{"formula": "Li₂PdIn", "sg": "F4̄3m", "case": "+2% uniaxial strain along [111], other dimensions held", "xc": "RPBE", "calculated E_g [eV]": 0.00}
{"formula": "spinel Y2CdS4", "sg": "Fd-3m", "case": "+3% biaxial strain in the (001) plane, other dimensions held", "xc": "PBE0", "calculated E_g [eV]": 2.83}
{"formula": "hexagonal BaCl₂", "xc": "LDA", "calculated E_g [eV]": 4.29}
{"formula": "anatase TiO₂", "xc": "GW (G₀W₀@PBEsol)", "calculated E_g [eV]": 3.62, "experiment": "band gap 3.2 eV (anatase, bulk value)"}
{"formula": "alpha-LiAlO₂", "sg": "R3̄m", "xc": "revPBE", "calculated E_g [eV]": 6.92}
{"formula": "B₆N₅P", "sg": "P6̄m2", "xc": "LDA", "calculated E_g [eV]": 0.54}
{"formula": "Ga₃PAsSb", "sg": "Cm", "xc": "HSE06@PBE", "calculated E_g [eV]": 1.12}
{"formula": "GeSSe", "case": "free-standing 2D crystal, +2.4% uniaxial strain in its plane, at right angles to a shortest lattice vector, other dimensions held", "xc": "r2SCAN", "calculated E_g [eV]": 0.35}
{"formula": "wurtzite MgTe", "case": "-2.4% biaxial strain in the (0001) plane", "xc": "PBE0@PBE", "calculated E_g [eV]": 3.95, "experiment": "unstrained MgTe (β, wurtzite, P63mc): band gap 3.49 eV (direct)"}
{"formula": "Nb₂VN₃", "sg": "P6̄m2", "case": "at 4 GPa", "xc": "PBEsol", "calculated E_g [eV]": 0.00}
{"formula": "Ge3HfO8", "sg": "Immm", "case": "+1.5% uniaxial strain along [010]", "xc": "HSE06@PBE", "calculated E_g [eV]": 3.29}
{"formula": "AgHF₂", "sg": "R3̄m", "xc": "HSE06@PBE", "calculated E_g [eV]": 3.54}
{"formula": "BaHfSi₃O₉", "sg": "P6̄c2", "case": "+1.6% biaxial strain in the (0001) plane, other dimensions held", "xc": "HSE06@PBE", "calculated E_g [eV]": 6.28}
{"formula": "Sb₂S₃", "case": "free-standing 2D crystal", "xc": "HSEsol", "calculated E_g [eV]": 1.72}
{"formula": "SnSi₂O₆", "sg": "C2", "xc": "PBE0", "calculated E_g [eV]": 5.80}
{"formula": "paraelectric LiNbO3", "sg": "R-3c", "xc": "HSE06@PBE", "calculated E_g [eV]": 4.45, "experiment": "LiNbO3 (trigonal, R3c): band gap 4.0 eV"}